First-principles data

compound & case & theory & remark & ΔE$_{ads}$ (negative means binding) [eV] \\
\hline
α-cristobalite SiO$_{2}$(101) (4.9 single silanols per nm²) with adsorbed HI & non-dissociative adsorption, θ = 0.61 nm⁻² & r2SCAN+rVV10 & this method missed its lab check & -0.35 \\